Simulation summary

compound & space group & method & remark & result & experiment \\
\hline
cubic Sc$_{2}$O$_{3}$ & - & DFT-r2SCAN & - & calculated density 3.85 g/cm3; energy above the convex hull of competing phases -898 meV/atom; atomization energy per atom 7.17 eV atom⁻¹ & density 3.89 g/cm³ (D5_3), cohesive energy 7.07 eV per atom (heats of formation) \\
K1 Na1 Nb1 O5 Sm1 & P4/nmm, tetragonal & DFT-r2SCAN & 4f moments left out & magnetic moment 0.00 μB/atom & - \\